{"compound": "Cu", "space_group": "Fm-3m", "system": "Mn impurity on the (111) surface, Mn adsorbed at a threefold hcp site on the terrace, one every 7.6 Å along the step direction, unreconstructed (332) vicinal with 11.7 Å wide terraces and close-packed type-B steps (triangular microfacets)", "method": "RPBE on rescaled PBEsol geometries", "magnetic moment of Mn [μB]": 4.3}